Within rev-vdW-DF2//r2SCAN+rVV10, the reaction Hf(NMe2)4 → Hf(NMe2)3* + NMe2* (Hf(NMe2)4 = tetrakis(dimethylamido)hafnium) at a full inhibitor layer of butanethiol (bound by BuSH → C4H9S* + ½ H2; 5.3 per nm²), less one molecule per cell, on W(110)-(2×1)-O (0.5 ML, threefold hollow sites) (simulation cell cross-section 1.70 nm²) (remark: not checked against measurements; from a constrained structure, not a true saddle; the reference layer relaxed to a lower form) is found to have a ΔE‡ relative to the separated reactants of 2.75 eV and an activation energy from the adsorbed state of 3.28 eV.